Computed values

Q: What does WC give for the neutral O self-interstitial (O_{i}) in lithium manganese(III) oxide (space group Fddd, orthorhombic) (32-atom cell)?
A: The total spin moment per cell is 0.000 μB and the maximum local spin moment is 3.487 μB.

Task: estimate the r2SCAN+rVV10 result for Fe at the Mn position (Fe_{Mn}) in Sc2MnS4 (space group C2/m, monoclinic) (1 in 4).
Answer: total spin moment per cell 1 μB and maximum local spin moment 4.413 μB

Q: What does HSE give for O at the F position (O_{F}) in SrMoF6 (space group R-3, rhombohedral) (16.7% O)?
A: The total spin moment per cell is 1 μB and the maximum local spin moment is 0.536 μB.

Q: What does HLE16 give for Mo at the Cu position (Mo_{Cu}) in chalcopyrite copper aluminum disulfide (1 in 8)?
A: The total spin moment per cell is 4.999 μB and the maximum local spin moment is 3.883 μB.

Task: estimate the GGA-PBEsol result for Mg at the Tl position (Mg_{Tl}) in AgTl2CrCl6 (space group C2/m, monoclinic) (1 in 8).
Answer: total spin moment per cell 13 μB and maximum local spin moment 2.981 μB

Task: estimate the DSH result for a neutral Ga vacancy (V_{Ga}) (site 1 of 2) in YSc2Ga3N6 (space group C2/m, monoclinic) (36-atom cell) (remark: doubtful).
Answer: total spin moment per cell 3 μB

Task: estimate the r2SCANh result for a neutral Al vacancy (V_{Al}) (site 3 of 4) in In2Al4N3P3 (space group P3m1, trigonal) (48-atom cell) (remark: doubtful).
Answer: total spin moment per cell 0.500 μB and maximum local spin moment 0.079 μB

Q: What does GGA-PBEsol give for Sb at the Cu position (Sb_{Cu}) in CaCuPtO4 (space group Imma, orthorhombic) (1 in 4) (remark: doubtful: the moment doesn't fit the electron count, so bands are partly filled on this k-mesh)?
A: The total spin moment per cell is 1.506 μB and the maximum local spin moment is 0.518 μB.

Q: What does r²SCAN give for Er at the Y position (Er_{Y}) in hexagonal yttrium oxide (space group P-3m1, trigonal) (1 in 12)?
A: The total spin moment per cell is 3 μB and the maximum local spin moment is 2.905 μB.

Task: estimate the r2SCAN+rVV10 result for Ge at the C position (Ge_{C}) in manganese carbonate (space group P2/c, monoclinic) (1 in 6) (remark: not the ground state).
Answer: total spin moment per cell 30 μB and maximum local spin moment 4.381 μB

Task: estimate the TASK result for a neutral As vacancy (site 2 of 3) in Al6PAs3Sb2 (space group Pm) (24-atom cell) (remark: doubtful).
Answer: total spin moment per cell 0.325 μB and maximum local spin moment 0.037 μB

Q: What does GGA-PBEsol give for Ge at the As position (Ge_{As}) in BaZrAs2O8 (space group P-3, trigonal) (1 in 6)?
A: The total spin moment per cell is 1 μB and the maximum local spin moment is 0.420 μB.